sinoite (disilicon dinitride oxide), (110) face | r2SCAN meta-GGA | ionisation energy by the slab's functional 7.08 eV | electron affinity by the slab's functional 1.50 eV